According to RPBE//rev-vdW-DF2, the splitting of surface-bound Al(N(CH3)2)Cl into adsorbed Al(N(CH3)2) and one chlorine adatom on a RuAl(100) slab terminated by aluminum has an activation barrier from the adsorbed reactant of 0.51 eV.
According to PBE0-D3(BJ)//ωB97X-D3(BJ), the gas-phase oxidative addition NbCp(CO)3 + H2 → NbH2Cp(CO)3 (remark: the same calculation in ωB97M-V missed its lab check on transition metals' reaction enthalpies) has a reaction enthalpy at 298 K of -80.2 kJ/mol.
According to r²SCAN+rVV10, the reaction OH(surface) + 1/2 Br2(g) → Br(surface) + 1/2 O2(g) + 1/2 H2(g) on hydroxylated α-Al2O3(0001) with 15.3 × 10¹⁴ bridging OH cm⁻², after replacing 10.2 × 10¹⁴ OH cm⁻² by Br (A = 1.37 nm² per surface cell) (remark: not checked against measurements; a rebuilt layer, which a real surface needn't reach) has a mean reaction energy (from zero up to this coverage) of 2.52 eV.
At the transition-state theory on RPBE//r²SCAN+rVV10 level, the etch step F2(g) → F (on a further Si) + F (on its neighbour Si and a further Si), with the surface's Si-Si parted (the first reaction of F2 near the Ge-Si back bond of (*Si)2GeF2; once the site has reacted with 1 F2; Ge in place of the reacting Si atom) on silicon (100)-(2×1) with a single fluorine on each dimer atom (A = 1.18 nm² per surface cell) (remark: r2SCAN+rVV10 missed its lab check on barriers; another bond may react more easily; the saddle may be that of another motion) shows a log10 of the rate of crossing the barrier in s⁻¹ (from the gas at 1 Torr, per free site, 25 °C) of -1.9, a log10 of the rate of crossing the barrier in s⁻¹ (from the gas at 1 Torr, per free site, 250 °C) of 0.4 and a log10 of the rate of crossing the barrier in s⁻¹ (from the gas at 1 Torr, per free site, 600 °C) of 1.8.
According to rev-vdW-DF2, Cu_Al in IrAl(110) (Al/Ir-terminated, site depth 2.2 Å) (remark: this method missed its lab check on pure metals) has a substitution energy (Cu taken from solid Cu, Al returned to solid Al) of 2.27 eV and a segregation energy (from the like site 4.4 Å deep, negative if this site is favored) of 0.24 eV.
At the r²SCAN+rVV10 level, MoO2Cl2 adsorbed on a full inhibitor layer of aniline (bound by aniline + OH* → C6H6N* + H2O; 3.4 per nm²) on amorphous SiO2 with 4.1 OH per nm² (1.45 nm² cell) (remark: one patch of a glass that a learned potential made; the slab has a lower form) shows a shortest distance from the molecule's O to an inhibitor's H of 2.47 Å, a height of the precursor's Mo above the undisturbed layer's top heavy atom of -0.2 Å and a net Bader charge of the adsorbed molecule of -0.05 e.
According to scalar-relativistic MP2, an isolated neutral Zr–La atom pair (lowest electronic state found, classical scattering, repulsive part of the potential, vs. center-of-mass energy) (remark: not checked against measurements; far from CCSD(T), as second order isn't enough) has a momentum-transfer cross section (at 100 eV) of 5.56 Å², a momentum-transfer cross section (at 300 eV) of 3.54 Å², a momentum-transfer cross section (at 1000 eV) of 1.93 Å² and a momentum-transfer cross section (at 3000 eV) of 1.04 Å².
According to r²SCAN, a peroxy linkage formed by self-trapped holes (charge state +2) in an amorphous oxide of In and Ga in the atomic ratio 1:1 (remark: a learned potential made the glass; not checked against measurements, and a related check on crystals missed) has a standard deviation over sites at the top of the valence band of the transition level (+2/0) of 0.26 eV and a standard deviation over sites at the top of the valence band of the transition level above valence band (+2/0) of 0.21 eV.
According to r²SCAN on r²SCAN+rVV10 geometries, the reaction Si-O + HCl → Si-Cl + H-O of one molecule with one Si-O bond in porous organosilicate glass (SiCOH) with two methyl groups to three Si (modelled as Si27C18O45H54) (lowest found in a search over such bonds) (remark: the same calculation in r2SCAN+rVV10 missed its lab check on reaction energies; the glass is a bond-switching model) has a reaction energy (from the free gas and the empty glass, negative if favourable) of -0.07 eV.
According to LC-ωPBE-D3(BJ)/SMD//B3LYP-D4, the cleavage of the Si–H bond in the SiGe cluster model Si(GeH3)2F–H by HF in aqueous solution (3 extra explicit H2O, [etchant] = 1 M, associative pathway) (remark: this method missed its lab check) has a Gibbs energy of the reactant complex relative to the separated reactants (25 °C) of 26.7 kJ/mol, a Gibbs energy of the first transition state relative to the separated reactants (Si-F forms and H transfer, 25 °C) of 28.1 kJ/mol, a Gibbs energy of the intermediate relative to the separated reactants (adduct, 25 °C) of 26.3 kJ/mol, a Gibbs energy of the second transition state relative to the separated reactants (Si-H breaks and H transfer, 25 °C) of 67.2 kJ/mol and a Gibbs energy of the product complex relative to the separated reactants (25 °C) of -51.2 kJ/mol.
At the scalar-relativistic r²SCAN level, an isolated neutral Ga–Tc atom pair (minimum-energy electronic state among those found) shows a highest occupied orbital energy (1.3 Å apart) of -4.10 eV, a highest occupied orbital energy (1.4 Å apart) of -3.49 eV, a highest occupied orbital energy (1.5 Å apart) of -4.00 eV, a highest occupied orbital energy (1.6 Å apart) of -4.13 eV, a highest occupied orbital energy (1.8 Å apart) of -4.37 eV and a highest occupied orbital energy (2 Å apart) of -4.56 eV.
At the HSE06+rVV10 on r²SCAN+rVV10 geometries level, isolated Al atom on free-standing monolayer 1H-MoS2 containing a tilt grain boundary of misorientation angle 21.8° made of 5- and 7-membered rings with S-S homoelemental bonds (remark: the same calculation in r2SCAN+rVV10 missed its lab check; the highest hop lies on one face, not in the crossing) shows an energy relative to the free atom (at the transition state for passing through) of -2.66 eV and an energy relative to an adatom on the pristine sheet (at the transition state for passing through) of -0.98 eV.